We ran r2SCAN on AlPt4Ti [Cmmm] (biaxially strained by +3% in the (001) plane) and found that its DOS within ~0.2 eV of E_F is 0.396 states/eV per atom, its E(ε) − E(0) is 13.87 meV/atom and its average in-plane normal stress (+ tensile, − compressive) is 4.670 GPa. We ran vdW-DF3-opt1 on GeO4Rh [Cmmm] (+1% [010] uniaxial strain) and found that its DOS within ~0.2 eV of E_F is 0.496 states/eV per atom, its E(ε) − E(0) is 1.652 meV/atom and its uniaxial stress (tension positive) is 5.040 GPa. We ran HSEsol+SOC on Cr3Si-type PtTi3 (biaxially strained by +1% in the (111) plane) and found that its DOS within ~0.2 eV of E_F is 0.829 states/eV per atom, its E(ε) − E(0) is 1.762 meV/atom and its average in-plane normal stress (+ tensile, − compressive) is 1.840 GPa. When AuCu2Mg [P4/mmm] is calculated with vdW-DF-cx, the DOS within ~0.2 eV of E_F is 0.309 states/eV per atom and the mean Fermi speed is 9.864 10⁵ m/s. We ran HISS+SOC on CuPtB2 [I-4m2] (at 4.5 GPa) and found that its DOS within ~0.2 eV of E_F is 0.195 states/eV per atom and its mean Fermi speed is 9.648 10⁵ m/s. We ran HISS on C15 TaV2 (biaxially strained by +0.8% in the (111) plane) and found that its DOS within ~0.2 eV of E_F is 1.023 states/eV per atom, its E(ε) − E(0) is -0.290 meV/atom and its average in-plane normal stress (+ tensile, − compressive) is 0.261 GPa. When TiAgZnGa [Pmmm] is calculated with r2SCAN+rVV10, the DOS within ~0.2 eV of E_F is 0.554 states/eV per atom and the mean Fermi speed is 4.405 10⁵ m/s. We ran HSE06 on CN3TaTi3 [P-6m2] (remark: doubtful) and found that its DOS within ~0.2 eV of E_F is 0.385 states/eV per atom. We ran AM05 on CuPdSb2 [P-3m1] and found that its DOS within ~0.2 eV of E_F is 0.413 states/eV per atom. When P2ScTi [I4_1/amd] is calculated with HSE06, the DOS within ~0.2 eV of E_F is 0.375 states/eV per atom. When PdNiSn4 [P4/mmm] (at 4 GPa) is calculated with HSEsol, the DOS within ~0.2 eV of E_F is 0.301 states/eV per atom. We ran OFR2 on RhPtCuAl [Pmmm] and found that its DOS within ~0.2 eV of E_F is 0.409 states/eV per atom and its mean Fermi speed is 3.671 10⁵ m/s. When Hf2RhTi [P4/mmm] is calculated with r2SCAN, the DOS within ~0.2 eV of E_F is 1.148 states/eV per atom. We ran BEEF-vdW on RhV [Cmmm] and found that its DOS within ~0.2 eV of E_F is 0.759 states/eV per atom and its mean Fermi speed is 2.766 10⁵ m/s. We ran vdW-DF2 on Ca2PtP [Amm2] (remark: doubtful: it relaxed to a cell whose proportions differ from the given one's by over 8%) and found that its DOS within ~0.2 eV of E_F is 0.816 states/eV per atom and its mean Fermi speed is 2.549 10⁵ m/s. When Y2ZrScP2 [Immm] (-0.8% biaxial strain in the (001) plane) is calculated with HSE06, the DOS within ~0.2 eV of E_F is 0.830 states/eV per atom, the E(ε) − E(0) is 1.428 meV/atom and the average in-plane normal stress (+ tensile, − compressive) is -1.398 GPa.